Compound & Symmetry & Case & Theory & Seebeck coefficient α for a doping density of 1e+18/cm³ at 600 K [μV/K] & Seebeck coefficient α for a doping density of 1e+19/cm³ at 600 K [μV/K] & Seebeck coefficient α for a doping density of 1e+20/cm³ at 600 K [μV/K] & Seebeck coefficient α for a doping density of 1e+21/cm³ at 600 K [μV/K] \\
\hline
Zr$_{3}$Ni$_{3}$Sb$_{4}$ & I-43d & hole transport & HSE06 + spin-orbit coupling & 179 & 502 & 320 & 138 \\